{"formula": "CsClF2", "sg": "P6_3/mmc", "xc": "PBEsol", "C11 [GPa]": 20.88, "C12 [GPa]": 12.66, "C13 [GPa]": 10.61, "C33 [GPa]": 13.84, "C44 [GPa]": -1.29}